ScGaAl2N4 in P4mm by GGA-PBEsol → lowest optical phonon at the zone centre (negative if imaginary) 149.3 cm⁻¹